formula; space group; system; method; remark; result
amorphous Al2O3 with 7.2 OH/nm²; -; "reaction O-H* + Hf(NMe2)4 → O-Hf(NMe2)3* + HNMe2 (Hf(NMe2)4 = tetrakis(dimethylamido)hafnium) at a full inhibitor layer of ethanol (bound by EtOH + OH* → C2H5O* + H2O; 5.4 per nm²), A = 1.11 nm² per cell"; optB88-vdW//r2SCAN+rVV10; "not checked against measurements; a surface atom is drawn up, over an unknown barrier; from a constrained structure, not a true saddle; one patch of a glass that a learned potential made; the slab has a lower form; the top may be a constrained point on the way into the layer"; transition-state energy relative to the separated reactants 0.24 eV
SrCuP; P63/mmc; relaxed using the r2SCAN functional; r2SCAN; "its Fermi surface is small, so slight doping could change this greatly; it has a gap, or nearly one, in some functional, so may be no metal"; ⟨vF⟩ 2.96 ×10⁵ m/s
dissociation of gaseous BI into B and I atoms; -; -; B2GP-PLYP-D3(BJ)//ωB97X-D3(BJ); not checked against measurements; bond dissociation energy at 0 K 3.31 eV
a free-standing (001) film of 8 cation layers cut from polar orthorhombic (Pca21) HfO2; -; polar axis c, in-plane lattice relaxed, with areas as cut, bare, faces named by its polarization as cut; one-shot HSE06 on r2SCAN+rVV10 orbitals and geometries; "not checked against measurements; the film left that phase as it relaxed, and what it became depends on the search; the k-mesh can miss a band edge"; "IE (positive polar face) 8.51 eV; IP (P⁻ surface) 8.51 eV; χ (P⁺ surface) 2.82 eV; electron affinity χ of the negatively poled surface 2.82 eV; calculated energy gap (counting any surface states) 5.69 eV"